Zr3TiO8 in I-42m | DD-r2SCANH with spin-orbit coupling | theoretical VBM–CBM gap 5.64 eV
InPa3N6 in Cmc21 | r2SCANh, of the electrons alone, at long wavelengths | n$_{max}$ − n$_{min}$ 0.031 | optical refractive index 2.967